Simulation summary

Q: What does HSE06 on r²SCAN geometries give for an O atom (bonded to 1 In, 1 Ga and 1 Zn; to 2 In, 1 Ga and 1 Zn without the defect; 3.49 Å from the defect) at interstitial H (charge +1; as a hydroxyl; nearest metals Zn at 2.3 Å, Zn at 2.3 Å, In at 2.6 Å, Ga at 2.8 Å and In at 3.0 Å) in non-crystalline In–Ga–Zn oxide with [In]:[Ga]:[Zn] = 2:1:1 (remark: such values missed their lab check; a learned potential made the glass; the sign means little, as η is near 1)?
A: The electric quadrupole coupling constant C_Q of the O-17 nucleus is -4.11 MHz.

Task: estimate the r²SCAN result for CaCd2 (Imma, #74) (axes labelled in order of increasing length, a to c).
Answer: cell parameter a 4.930 angstrom, b lattice parameter 7.567 angstrom and unit-cell parameter c 8.399 angstrom

Task: estimate the HSE result for an O dangling bond (backed by one Si) near the interface of SiO2 on Si(001) (3.8 Å into the amorphous SiO2 from interface 1, total charge 0, reaction: O-H + H′2 → O-H′ + HH′) (remark: one path at one site in one model; this method missed its lab check).
Answer: energy of the transition state with respect to a lone neutral passivated site and a free H2 molecule 2.93 eV and relative energy of the final state (zero = neutral passivated site alone + H2 gas) 0.04 eV

Q: What does harmonic transition-state theory on RPBE//rev-vdW-DF2 give for SiICH2CHCH2* → CH2CHCH2* + SiI* on Ni-terminated δ-Ni2Si(100) (lattice parameters b < a < c) (remark: a bond is so stretched that an adsorbate may be little more than its pieces; the saddle has no imaginary mode on a rigid slab; an earlier saddle may be higher)?
A: The 300 °C reverse rate constant per site at unit coverages, log10(k/s⁻¹) is 6.4.